When the (110) CdPb4S5 surface (space group #79) (thickness t = 6.5 Å) is calculated with HISS, the E_vac − E_VBM is 5.37 eV.
When the (100) Li4OBr2 surface (space group #139) (thickness t = 3.9 Å) is calculated with DFT-HSE06, the E_vac − E_VBM is 6.68 eV.
When the (001) surface of CdAs2 (space group P41212) (5.1 Å film) is calculated with WC, the E_vac − E_VBM is 4.57 eV.
We ran BLYP on the (010) Cd4S3Te surface (space group #8) (thickness t = 6.4 Å) and found that its E_vac − E_VBM is 5.51 eV.
We ran DFT (LDA) on a two-dimensional structure of AsP3 (space group #8) (number of layers: 1) (remark: doubtful) and found that its E_vac − E_VBM is 6.21 eV.
When the (100) Ga2In3P5 surface (space group #119) (thickness t = 8.0 Å) is calculated with v2-sregTM, the E_vac − E_VBM is 5.32 eV.
When the (100) GaInN2 surface (space group #26) (thickness t = 8.3 Å) is calculated with DFT-HSE06, the E_vac − E_VBM is 5.92 eV.
We ran DFT-PBEsol on the (11-20) Ag2CaS2 surface (space group #164) (thickness t = 10.3 Å) and found that its E_vac − E_VBM is 4.73 eV.
When the (11-20) surface of SrInAlGe2 (space group P3m1) (4.4 Å film) is calculated with DFT-r2SCAN, the E_vac − E_VBM is 4.17 eV.
We ran DFT-HSE06 on the (11-20) Au2ScYGe2 surface (space group #156) (thickness t = 8.7 Å) and found that its E_vac − E_VBM is 4.07 eV.
When the (010) orthorhombic KCNS surface (thickness t = 9.9 Å) is calculated with DFT-r2SCAN, the E_vac − E_VBM is 6.20 eV.
When the (010) Bi2Te2Se surface (space group #11) (thickness t = 10.8 Å) is calculated with DFT (LDA) (remark: doubtful: the cell's symmetry or starting geometry may have kept it from a lower structure), the E_vac − E_VBM is 5.22 eV.